Computed values

Within transition-state theory on r2SCAN+rVV10, one Xe atom in low-density amorphous SiO2 (at one cell's bottleneck, in a ring of 8 Si and 8 O atoms, centred 2.7 Å from the nearest atom of the undisturbed glass, closest contact Xe to O 3.03 Å) (remark: not checked against measurements; the glass is a bond-switching model; uncertain by an order of magnitude or more; a real film may be far more permeable) is found to have a log10 of the permeability in mol/(m s Pa) (that cell's, dilute gas, 200 °C) of -18.7, a log10 of the permeability in mol/(m s Pa) (that cell's, dilute gas, 400 °C) of -17.4 and a log10 of the permeability in mol/(m s Pa) (that cell's, dilute gas, 900 °C) of -16.0.
Within transition-state theory on r2SCAN+rVV10, one HF molecule in organosilicate glass (SiCOH) with CH3/Si = 2/3 (Si27C18O45H54 model) (at one cell's bottleneck, centred 1.93 Å from the nearest atom of the undisturbed glass, closest contact H to H 2.10 Å) (remark: not checked against measurements; the glass is a bond-switching model; may hold only below about 10^3 Pa; the gas only turns or shifts at the saddle; uncertain by an order of magnitude or more; a real film may be far more permeable) is found to have a log10 of the permeability in mol/(m s Pa) (that cell's, dilute gas, 25 °C) of -10.1.
One H2O molecule in amorphous fluorinated silicon oxide (SiOF) with 7 at.% fluorine (simulation cell Si36F8O68) was studied in transition-state theory on r2SCAN+rVV10 (remark: not checked against measurements; the glass is a bond-switching model; uncertain by an order of magnitude or more; a real film may be far more permeable; in some cells one of the path's saddles is unconfirmed, so the barrier may be too low), where its log10 of the permeability in mol/(m s Pa) (dilute gas, 200 °C, median over 5 cells) equals -14.9, its log10 of the permeability in mol/(m s Pa) (dilute gas, 400 °C, median over 5 cells) equals -14.9 and its log10 of the permeability in mol/(m s Pa) (dilute gas, 900 °C, median over 5 cells) equals -14.7.
One CO2 molecule in hydrogenated amorphous silicon carbon nitride (SiCN:H) with 39 at.% H (model composition Si36N22C28H54) (at one cell's bottleneck, in a ring of 13 Si, 10 C and 3 N atoms, centred 1.98 Å from the nearest atom of the undisturbed glass, closest contact O to H 2.27 Å) was studied in transition-state theory on r2SCAN+rVV10 (remark: not checked against measurements; the glass is a bond-switching model; may hold only below about 10^4 Pa; for the intact gas, which may also react with the glass; uncertain by an order of magnitude or more; a real film may be far more permeable), where its log10 of the permeability in mol/(m s Pa) (that cell's, dilute gas, 25 °C) equals -19.1.
One Xe atom in amorphous silicon oxycarbide with 9% C and no H (modelled as Si42C10O64) was studied in transition-state theory on r2SCAN+rVV10 (remark: not checked against measurements; the glass is a bond-switching model; may hold only below about 10^3 Pa; uncertain by an order of magnitude or more; a real film may be far more permeable; in some cells the top is approximate, as no saddle converged), where its log10 of the permeability in mol/(m s Pa) (dilute gas, 25 °C, median over 5 cells) equals -49.4.
Within transition-state theory on r2SCAN on r2SCAN+rVV10 geometries, one HF molecule in BPSG with an atomic ratio B:P:Si = 3:2:14 (modeled as Si28B6P4O75) (remark: not checked against measurements; the glass is a bond-switching model; for the intact gas, which may also react with the glass; uncertain by an order of magnitude or more; a real film may be far more permeable) is found to have a log10 of the permeability in mol/(m s Pa) (dilute gas, 200 °C, median over 5 cells) of -15.7, a log10 of the permeability in mol/(m s Pa) (dilute gas, 400 °C, median over 5 cells) of -15.5 and a log10 of the permeability in mol/(m s Pa) (dilute gas, 900 °C, median over 5 cells) of -15.2.
One Ar atom in borosilicate glass with four B to 15 Si (modelled as Si30B8O72) (at one cell's bottleneck, in a ring of 8 Si, 3 B and 11 O atoms, centred 1.92 Å from the nearest atom of the undisturbed glass, closest contact Ar to O 2.67 Å) was studied in transition-state theory on r2SCAN+rVV10 (remark: not checked against measurements; the glass is a bond-switching model; may hold only below about 10^5 Pa; uncertain by an order of magnitude or more; a real film may be far more permeable), where its log10 of the permeability in mol/(m s Pa) (that cell's, dilute gas, 25 °C) equals -29.3.
Within transition-state theory on rev-vdW-DF2 on r2SCAN+rVV10 geometries, one HF molecule in non-crystalline Si4O5N2 (remark: not checked against measurements; a learned potential made the glass; may hold only below about 10^3 Pa; for the intact gas, which may also react with the glass; uncertain by an order of magnitude or more; a real film may be far more permeable; in some cells the gas reacts beyond the saddle, or one of the path's saddles is unconfirmed, so the barrier may be too low, or the top is approximate, as no saddle converged) is found to have a log10 of the permeability in mol/(m s Pa) (dilute gas, 25 °C, median over 5 cells) of -25.6.
Within transition-state theory on r2SCAN+rVV10, one CH4 molecule in amorphous SiBCN containing 8 atomic percent hydrogen (modeled as Si28B24N54C8H10) (at one cell's bottleneck, in a ring of 4 Si, 3 B and 7 N atoms, centred 1.54 Å from the nearest atom of the undisturbed glass, closest contact H to B 1.56 Å) (remark: not checked against measurements; the glass is a bond-switching model; for the intact gas, which may also react with the glass; uncertain by an order of magnitude or more; a real film may be far more permeable) is found to have a log10 of the permeability in mol/(m s Pa) (that cell's, dilute gas, 200 °C) of -69.6 and a log10 of the permeability in mol/(m s Pa) (that cell's, dilute gas, 400 °C) of -53.7.
Within transition-state theory on PBE0-D3(BJ) on r2SCAN+rVV10 geometries, one NO molecule in Si30C10O55H30 model of organosilicate glass (SiCOH) with a methyl-to-silicon ratio of 1:3 (remark: not checked against measurements; the glass is a bond-switching model; the search can miss sites where the gas takes an electron or reacts; uncertain by an order of magnitude or more; a real film may be far more permeable; in some cells the gas only turns or shifts at the saddle, or the top is approximate, as no saddle converged, or the barrier is only a lower bound for its path) is found to have a log10 of the permeability in mol/(m s Pa) (dilute gas, 25 °C, median over 5 cells) of -22.7, a log10 of the permeability in mol/(m s Pa) (dilute gas, 200 °C, median over 5 cells) of -19.8 and a log10 of the permeability in mol/(m s Pa) (dilute gas, 400 °C, median over 5 cells) of -18.3.
One CH4 molecule in PSG with a 1:8 P:Si atomic ratio (modeled as Si32P4O74) was studied in transition-state theory on rev-vdW-DF2 on r2SCAN+rVV10 geometries (remark: not checked against measurements; the glass is a bond-switching model; uncertain by an order of magnitude or more; a real film may be far more permeable; in some cells the gas only turns or shifts at the saddle, or counted from a lower form of the glass, or one of the path's saddles is unconfirmed, so the barrier may be too low), where its log10 of the permeability in mol/(m s Pa) (dilute gas, 25 °C, median over 5 cells) equals -40.7, its log10 of the permeability in mol/(m s Pa) (dilute gas, 200 °C, median over 5 cells) equals -31.4, its log10 of the permeability in mol/(m s Pa) (dilute gas, 400 °C, median over 5 cells) equals -26.6 and its log10 of the permeability in mol/(m s Pa) (dilute gas, 900 °C, median over 5 cells) equals -21.6.
One Xe atom in amorphous SiOCN containing 11 atomic percent hydrogen (modeled as Si40O40N18C10H14) (at one cell's bottleneck, in a ring of 9 Si, 2 C, 4 N and 3 O atoms, centred 1.67 Å from the nearest atom of the undisturbed glass, closest contact Xe to H 2.48 Å) was studied in transition-state theory on r2SCAN+rVV10 (remark: not checked against measurements; the glass is a bond-switching model; may hold only below about 10^4 Pa; uncertain by an order of magnitude or more; a real film may be far more permeable), where its log10 of the permeability in mol/(m s Pa) (that cell's, dilute gas, 25 °C) equals -58.6.